With r2SCAN, we obtain for ScRuCuAl [Pmmm] an absorption of a small sphere in water (400 to 700 nm) of 16 μm²/μm³ and an absorption of a small sphere in water (700 to 1350 nm) of 6.6 μm²/μm³.
With r²SCAN + spin-orbit coupling, we obtain for Fr2NaIrF6 [Fm-3m] a r2SCAN gap with the coupling of 2.50 eV.
Calculations on ordered Na0.5Li0.5TbSe2 [Imma] with r²SCAN shifted to the HSE06 gap (remark: 4f levels left out) yield a calculated onset above band gap of 0.75 eV, an onset of direct absorption at 10 per μm of 3.45 eV, a direct absorption at 589 nm of 0.00 per μm and an efficiency of an ideal solar cell 0.5 μm thick by direct absorption of 5.7 %.
Calculations on CaY2CSb [P4/mmm] with r2SCAN yield a permittivity at 633 nm (ε1) of 4.0 and a permittivity at 633 nm (ε2) of 7.6.
With r2SCAN, we obtain for LuPtGe [Pnma] a mean Bader basin volume (Lu) of 14.1 Å³, a mean Bader basin volume (Pt) of 24.3 Å³ and a mean Bader basin volume (Ge) of 17.1 Å³.
Calculations on Li3CuO2F2 [Cmmm] with r2SCAN yield a net magnetic moment of 0.00 μB/atom.
Calculations on YNiZnSi2 [I-4m2] with r2SCAN yield a unscreened plasma energy of free electrons of 4.26 eV, a least unscreened plasma energy over polarisations of 3.82 eV, a lowest plasmon of 16.62 eV, an interband onset of 0.45 eV, a plasmonic quality −ε1/ε2 at 633 nm of 0.03 and a sunlight absorbed by an opaque piece of 47 %.
With r²SCAN+U+rVV10, we obtain for Cu5IrCl12 [C2/m] a resistivity times mean free path along worst axis of 925 ×10⁻¹⁶ Ω m² and a spin polarisation of current of -100 %.
Calculations on LiCeF5 [I41/a] with r2SCAN yield a bulk over shear modulus of 1.72, a longitudinal sound speed of 4.71 km/s, a transverse sound speed of 2.69 km/s, a mean sound speed of 2.99 km/s, a Debye temperature of 382 K and a minimum lattice thermal conductivity of 1.0 W/(m K).
Calculations on Fe4NiIr7 [P-3m1] with r2SCAN yield a states at the Fermi level of 0.91 per eV per atom.
With r²SCAN+rVV10, we obtain for CsKNbCl6 [P-31c] a volume of 34.9 Å³/atom.
With r2SCAN, we obtain for Ce3ONSe2 [C2/m] a site moments (N) of -0.05 μB.